RbScSiSe4 (space group P21/m) by r²SCAN+rVV10 → theoretical direct gap Eg^dir 1.77 eV